First-principles data

second transition state in the aqueous cleavage of the Si-N bond of Si(OSiH3)3-NHSiH3 (a cluster model of silicon oxynitride) by HF with H3PO4, 3 further explicit waters, etchant at 1 mol/L, its parts already together, associative path; at this point: Si-N breaks | B3LYP-D4/C-PCM | Si–N_LG distance (LG: leaving group) 2.493 Å | magnitude of the unstable-mode frequency 173 cm-1
the intermediate in the aqueous cleavage of the Si-N bond of SiH(OH)2-NHSiH3 (a cluster model of silicon nitride) by H2F3⁻, 3 further explicit waters, etchant at 1 mol/L, associative path; at this point: adduct | B3LYP-D4/C-PCM | Si–N_LG distance (LG: leaving group) 2.157 Å | internuclear separation R(Si–F) of the new bond 1.697 Å | angle between the newly bound group and the leaving group at the reaction center 174 °
intermediate of the HF2⁻ anion breaking the Si-N linkage in the SiN_x cluster model Si(OH)3-NH2 in aqueous solution, 4 further explicit waters, etchant at 1 mol/L, associative path; at this point: adduct | B3LYP-D4/C-PCM | Si–N_LG distance (LG: leaving group) 1.966 Å | internuclear separation R(Si–F) of the new bond 1.732 Å | angle between the newly bound group and the leaving group at the reaction center 177 °
the second intermediate in the aqueous cleavage of the Si-N bond of Si(NHSiH3)2(NH2)-NHSiH3 (a cluster model of silicon nitride) by H2F3⁻, 3 further explicit waters, etchant at 1 mol/L, associative path; at this point: adduct | B3LYP-D4/C-PCM | Si–N_LG distance (LG: leaving group) 1.720 Å | internuclear separation R(Si–F) of the new bond 1.737 Å | angle between the newly bound group and the leaving group at the reaction center 90 °